{"formula": "La2CoIn8", "sg": "P4/mmm", "xc": "HSE", "C33 [GPa]": 116.9, "C44 [GPa]": 35.09, "ν_VRH": 0.251, "polycrystalline longitudinal sound velocity [km/s]": 3.836, "polycrystalline transverse sound velocity [km/s]": 2.213, "Debye temperature derived from elastic moduli [K]": 251.4}